## MgZnS2 (space group P3m1)
DFT-r2SCAN results
remark: signs depend on the cell's orientation
ions' part of the Pockels coefficient (r22): 0.53 pm/V
ions' part of the Pockels coefficient (r13): 0.00 pm/V
ions' part of the Pockels coefficient (r51): 0.13 pm/V
ions' part of the Pockels coefficient (r33): -0.30 pm/V

## BaCoO$_6$Te (space group C2)
r²SCAN+U results
isochoric specific heat at 298 K: 0.395 J/(g K)

## Nb$_5$Si$_3$ (space group I4/mcm)
DFT-r2SCAN results
compliances at 0 K (S11 + S12): 2.44 1/TPa
compliances at 0 K (S13): -0.85 1/TPa
compliances at 0 K (S33): 3.50 1/TPa

## Ho$_3$NdS$_6$ (space group P2$_1$/m), at 300 K
DFT-r2SCAN results
median free path (heat carriers): 40 nm
median speed (heat carriers): 2.2 km/s
median lifetime (heat carriers): 18 ps

## CaVP4O12 (space group C2/c)
r²SCAN+U results
remark: without LO-TO splitting
highest zone-center phonon: 1337 cm-1

## KCuTe (space group P63/mmc), at 300 K
r²SCAN+rVV10 results
lattice thermal conductivity: 3.1 W/(m K)
isotopically pure lattice thermal conductivity: 3.1 W/(m K)
lattice thermal conductivity in 100 nm grains: 2.1 W/(m K)
lattice thermal diffusivity: 2.1 mm²/s
isochoric heat capacity: 1.44 MJ/(m³ K)
heat capacity weighted anharmonic linewidth percent of frequency: 2.0

## Te$_3$Zr (space group P2$_1$/m)
HSE06 + spin-orbit coupling results
undoped Seebeck coefficient (300 K): -22 μV/K
undoped Seebeck coefficient (600 K): -40 μV/K
undoped Seebeck coefficient (900 K): -52 μV/K

## AgF$_4$Pd (space group C2/m)
DFT-r2SCAN results
energy above hull: 31 meV/atom
cohesive energy: 3.15 eV/atom
density: 5.45 g/cm³

## Mn$_3$O$_2$Sb$_2$Sr$_2$ (space group I4/mmm)
DFT-r2SCAN results
remark: may be too low, without LO-TO splitting
highest phonon frequency: 429 cm-1

## 0D Cs$_3$I$_9$Sb$_2$
r²SCAN+rVV10 results
highest phonon frequency: 174 cm-1
highest longitudinal phonon frequency at gamma: 174 cm-1
mean phonon frequency: 64 cm-1
Debye temperature of the mean phonon frequency: 123 K
widest phonon gap: 16 cm-1
zero point energy: 11.9 meV/atom

## CaO$_4$Sr (space group C2), conduction-band electrons
r²SCAN + spin-orbit coupling results
Seebeck coefficient at 900 K (doping 1e+18 per cm³): -752 μV/K
Seebeck coefficient at 900 K (doping 1e+19 per cm³): -553 μV/K
Seebeck coefficient at 900 K (doping 1e+20 per cm³): -356 μV/K
Seebeck coefficient at 900 K (doping 1e+21 per cm³): -166 μV/K

## C$_2$K$_2$MgO$_6$ (space group R$\bar{3}$m)
DFT-r2SCAN results
strongest infrared line: 1443 cm-1
strongest infrared line's intensity: 4996 km/mol
total infrared intensity: 6866 km/mol
highest polar longitudinal frequency: 1569 cm-1

## Mg$_2$MoO$_4$ (space group P4$_1$22)
r²SCAN+U results
vibrational free energy (50 K): 72 meV/atom
vibrational free energy (100 K): 72 meV/atom
vibrational free energy (200 K): 66 meV/atom
vibrational free energy (298 K): 53 meV/atom
vibrational free energy (600 K): -21 meV/atom
vibrational free energy (1000 K): -173 meV/atom

## BiF$_3$N$_2$ (space group P2$_1$/m), hole carriers
r²SCAN + spin-orbit coupling results
Seebeck coefficient at 600 K (doping 1e+18 per cm³): 772 μV/K
Seebeck coefficient at 600 K (doping 1e+19 per cm³): 573 μV/K
Seebeck coefficient at 600 K (doping 1e+20 per cm³): 375 μV/K
Seebeck coefficient at 600 K (doping 1e+21 per cm³): 177 μV/K

## HgCdTe2 (space group P3m1), electrons
r²SCAN + spin-orbit coupling results
remark: The undoped crystal's own electrons and holes change the coefficient by 10 μV/K or more up to 10¹⁸ per cm³ at 600 K and up to 10¹⁹ at 900 K, and the second set's often at heavier doping and lower temperature too. Those values hang on the gap, and on giving electrons and holes the same relaxation time. r2SCAN usually makes a gap too narrow. HSE06 gives these bands a gap of 0.34 eV
Seebeck coefficient at 900 K (doping 1e+18 per cm³): -87 μV/K
Seebeck coefficient at 900 K (doping 1e+19 per cm³): -102 μV/K

## AlC$_2$Ta$_3$ MAX phase, at 300 K
DFT-r2SCAN results
remark: metallic, and in good metals electrons carry most of the heat; the lattice part leaves out scattering by electrons, so may be too high
electronic thermal conductivity by Wiedemann Franz at 300 K: 28 W/(m K)
lattice thermal conductivity (a): 52 W/(m K)
lattice thermal conductivity (b): 52 W/(m K)
lattice thermal conductivity (c): 16 W/(m K)